First-principles data

[r2SCAN] Pb-substituted In2O3 (Ia-3, 3.12% of In atoms replaced, dopant density 9.5×10²⁰ cm⁻³), neutral dopants periodically arranged on sites of symmetry 2 with 6-fold oxygen coordination, undoped lattice constants from r2SCAN, SOC omitted (remark: not checked against measurements; another form is close in energy, and other methods may prefer it; its carriers are neither clearly free nor bound): Pb contribution to the conduction band minimum = 9.7 %, minority-spin CBM minus majority-spin CBM = 0.020 eV